DFT results

DFT-PBEsol gives CuPtCo2O4 (space group P2/c) (at 2 GPa) (remark: doubtful: two programs disagree under PBEsol) an average DOS within approximately ±0.4 eV of the Fermi level of 0.542 states/eV per atom.